Within r2SCAN ΔSCF on r2SCAN+rVV10 geometries, a C atom (in C5H9O2; bonded to 4 C) of reacted tBuCOOH (split into C5H9O2 (on Si) and H (on O)) on dried a-SiO2 with strained, exposed Si atoms and 1.4 free OH groups per nm² (coverage 0.69 per nm²) (remark: its lab check passed, but had no case like this; one small patch, and a learned potential made the glass; the surface is metastable, as it has a lower form; other products may be lower) is found to have a core-level C 1s binding energy (from the vacuum level of the adsorbate-free surface, calibrated to one measured line) of 291.36 eV.